Relaxed structures from a DFT study of the reaction MoI4* → MoI3* + I* on Mo(110) precovered with 10.7 O per nm²

They can include metastable forms and reference structures, such as a clean host or a free molecule. Learned potentials proposed many of the starting structures, and made any amorphous part.

A slab (Mo64O12), relaxed in rev-vdW-DF2 with the first 32 atoms held:
76
Lattice="10.9074 0 0 -3.6358 10.2836 0 0 0 25" pbc="T T F"
Mo 0 0 6
Mo 2.727 0 6
Mo 5.454 0 6
Mo 8.181 0 6
Mo -0.909 2.571 6
Mo 1.818 2.571 6
Mo 4.545 2.571 6
Mo 7.272 2.571 6
Mo -1.818 5.142 6
Mo 0.909 5.142 6
Mo 3.636 5.142 6
Mo 6.363 5.142 6
Mo -2.727 7.713 6
Mo 0 7.713 6
Mo 2.727 7.713 6
Mo 5.454 7.713 6
Mo 0.909 1.285 8.226
Mo 3.636 1.285 8.226
Mo 6.363 1.285 8.226
Mo 9.089 1.285 8.226
Mo 0 3.856 8.226
Mo 2.727 3.856 8.226
Mo 5.454 3.856 8.226
Mo 8.181 3.856 8.226
Mo -0.909 6.427 8.226
Mo 1.818 6.427 8.226
Mo 4.545 6.427 8.226
Mo 7.272 6.427 8.226
Mo -1.818 8.998 8.226
Mo 0.909 8.998 8.226
Mo 3.636 8.998 8.226
Mo 6.363 8.998 8.226
Mo -0.026 7.728 10.41
Mo 2.69 7.74 10.446
Mo 2.702 0.009 10.469
Mo 5.425 0.006 10.463
Mo 8.166 0.007 10.49
Mo 10.881 0.02 10.46
Mo 1.79 2.588 10.476
Mo 4.524 2.583 10.483
Mo 7.258 2.582 10.483
Mo 9.989 2.576 10.489
Mo 0.885 5.173 10.488
Mo 3.599 5.177 10.481
Mo 6.342 5.165 10.489
Mo 9.079 5.161 10.473
Mo 5.429 7.735 10.465
Mo 8.167 7.739 10.457
Mo 7.151 6.424 12.649
Mo 1.649 6.527 12.643
Mo -1.798 8.994 12.584
Mo 9.049 1.333 12.739
Mo 3.616 1.42 12.657
Mo 6.321 1.387 12.725
Mo -0.134 3.869 12.731
Mo 2.605 3.934 12.732
Mo 5.322 3.945 12.728
Mo 8.066 3.87 12.737
Mo -1.085 6.453 12.664
Mo 4.352 6.55 12.725
Mo 0.885 9.049 12.668
Mo 6.364 8.989 12.74
Mo 3.588 9.097 12.659
Mo 0.921 1.295 12.754
O 1.264 4.971 13.844
O -0.422 2.234 13.919
O 2.309 2.265 13.903
O 4.989 2.296 13.9
O 7.729 2.259 13.942
O 6.752 4.849 13.885
O -1.447 4.897 13.888
O 3.984 4.918 13.889
O 5.838 7.35 13.861
O -3.052 9.866 13.863
O 4.999 9.922 13.872
O 2.209 9.964 13.861
